compound, symmetry, theory, result
WCr2PtN, P4/mmm, HSE06, calculated E_gap 0.00 eV
Ga2SbP, No. 26, PET-OMAD-S+D3(BJ) (machine-learned potential), incompressibility 68 GPa